Computed values

At the DFT (PBE) level, a zirconium-for-tantalum substitution (Zr_{Ta}) in tantalum disilicide (TaSi2) (P3_112) (on 1 of 9 sublattice sites) (remark: doubtful: it includes the strain energy of another functional's geometry) shows a ΔE_sub of -0.25 eV.

At the r2SCAN+D3(BJ) level, nantokite (copper(I) chloride) shows a computed minimum direct band gap of 0.954 eV. As measured, it has a band gap of 3.4 eV (0 K).

According to DFT (PBE), TaNbAsP(010) (Imm2) (5.1 Å thick film) has an average nearest-neighbor distance of 2.506 Å, a z_max − z_min of the slab's atomic positions of 3.596 Å and a closest atom–atom distance of 2.448 Å.

According to DFT (PBE), MgZn2-type W2Ni3Si has a density of states N(E) averaged over approximately E_F ± 0.4 eV of 0.938 states/eV per atom.